crystal, space group, case, theory, remark, result, measured
FeTeS, P21/c, "(010) surface, 5.9 Å film", BLYP, doubtful, valence band maximum below the vacuum level 4.27 eV, -
ordered Ga0.5Al0.5As, "C2, #5", "(100)-oriented surface, 20.3 Å film", LDA, -, valence band maximum below the vacuum level 5.16 eV, -
ordered Mg0.4Zn0.6Te, "R3m, #160", "(010)-oriented surface, 4.4 Å film", HSE06+D3(BJ)-ATM, -, valence band maximum below the vacuum level 6.13 eV, -
Hf4Si4P2ICl, I4mm, -, PBE, doubtful: it includes the strain energy of another functional's geometry, "energy of mixing ΔE_mix (reference states: Hf2Si2PI and Hf2Si2PCl, both in space group P4mm) 25.55 meV atom⁻¹", -
WMoTe4, P-3m1, -, HSEsol, -, calculated largest Eg near the Fermi energy 1.135 eV; calculated energy of the lowest unoccupied state relative to the highest occupied state 1.135 eV, -
Ga3InCd2O8, "R-3m, #166", -, SevenNet-l3i5 (machine-learned potential), -, Hill shear modulus 50.15 GPa; Young's modulus (Voigt–Reuss–Hill average) 135.3 GPa; elastic tensor component C11 220.7 GPa; elastic tensor component C12 107.5 GPa; elastic tensor component C13 104.2 GPa; elastic tensor component C33 278.0 GPa, -
BiSb3SeTe5, Cm, "(010) surface, 8.5 Å film", r2SCAN+D3(BJ), -, EA 4.10 eV, -
L12 Fe3Ge, -, "(111)-oriented surface, 6.3 Å film", LDA, doubtful: it includes the strain energy of another functional's geometry, γ_surf 2.07 J m-2, -
α-molybdic oxide, -, "2D sheet, 2 layers", PBE0@PBE, -, valence band maximum below the vacuum level 9.95 eV, MoO3 (Pnma): ionisation energy 9.5 eV
LaSeBr, "Pnma, #62", -, MS2, -, calculated largest Eg near the Fermi energy 1.869 eV; calculated energy of the lowest unoccupied state relative to the highest occupied state 1.869 eV, -
HfSnS2Se2, P2/m, -, PBE+D3(BJ), doubtful, Hill shear modulus 17.95 GPa; Young's modulus (Voigt–Reuss–Hill average) 46.00 GPa; ν_VRH 0.281, -
GeS, -, "neutral Ge-on-S antisite in a sheet, 32-atom cell", PBE+D3, -, valence band maximum below the vacuum level 4.99 eV, -
CrBr2Cl, -, 2D sheet, PBE+rVV10L+U, -, calculated electronic band gap 2.30 eV, -
RuPd2NiGe2, P-4m2, -, PBEsol, doubtful: it includes the strain energy of another functional's geometry, enthalpy of formation -0.32 eV/atom, -
Mg2ZnO3, P-3m1, "neutral Mg-on-Zn antisite, 24-atom cell", LAK, -, calculated largest Eg near the Fermi energy 4.362 eV; calculated energy of the lowest unoccupied state relative to the highest occupied state 4.362 eV, -
SRO, "Cmcm, #63", -, r2SCAN, -, N(E) within ~0.4 eV of EF 0.608 states/eV per atom, -
rock-salt ZrN, Fm-3m, "neutral N interstitial, 32-atom cell", rSCAN, -, N(E) within ~0.4 eV of EF 0.317 states/eV per atom, -
ordered Hf0.2Zr0.8Se2, "R-3m, #166", "(0001)-oriented surface, 15.0 Å film", PBE, -, calculated electronic band gap 0.00 eV, -
Na4H3F, Pm-3m, -, PW91, -, enthalpy of formation -0.84 eV/atom, -
ordered Mo0.5W0.5O3, "P4mm, #99", "P replacing O (next to 1 W), under +1.5% of biaxial strain in the (001) plane, 4.17% P", PBEsol, "doubtful: the moment doesn't fit the electron count, so bands are partly filled on this k-mesh", net spin magnetic moment per cell 2.097 Bohr magnetons; largest atomic spin magnetic moment 0.750 Bohr magnetons, -
GaZnPS, "R3m, #160", "(11-20)-oriented surface, 3.8 Å film", PBE, -, valence band maximum below the vacuum level 5.85 eV, -
InSc2YN4, "I-4m2, #119", "(100)-oriented surface, 9.3 Å film", PW91, -, valence band maximum below the vacuum level 3.50 eV, -
Zn3Au2Cu7, "P321, #150", -, PET-OMAD-S (machine-learned potential), -, transverse elastic wave velocity in the polycrystal 1.800 km/s; Debye temperature from elastic constants 257.9 K, -
Al4AgCo, "R-3m, #166", "(11-20)-oriented surface, 4.1 Å film", AM05, doubtful: it includes the strain energy of another functional's geometry, γ_surf 1.40 J m-2, -
palladium diarsenide, "C2/c, #15", "(001)-oriented surface, 5.3 Å film", LDA, -, average nearest-neighbor distance 2.406 Å; film thickness measured between the outermost atomic centers 4.252 Å; shortest interatomic distance d_min 2.393 Å, -
t-hafnium dioxide, -, "(100)-oriented surface, 8.9 Å film", HSE06@PBE, -, calculated electronic band gap 4.90 eV, bulk HfO2 (phase not stated): band gap 5.65 eV (indirect)
SnIn, "Cmme, #67", -, PBEsol, -, N(E) within ~0.2 eV of EF 0.468 states/eV per atom; average Fermi velocity 10.12 10⁵ m/s, -
TaNb2Se6, C2/m, "sheet, 2 layers", vdW-DF-cx, -, work function 5.28 eV, -
dinickel boride, "I4/mcm, #140", "S replacing B, 25% S", PBE, -, N(E) within ~0.4 eV of EF 0.493 states/eV per atom, -
AuLi3H4O4, "Cm, #8", "2D sheet, 2 layers", PBE+D3(BJ), doubtful, EA 3.74 eV, -
Tl2Pt10AsP, "Pmmm, #47", -, PBEsol, -, N(E) within ~0.4 eV of EF 0.251 states/eV per atom, -
Rb2MnTe2, C2/c, "neutral Rb vacancy, 30-atom cell, from the pure elements", RPBE, doubtful: it includes the strain energy of another functional's geometry, formation enthalpy 2.21 eV, -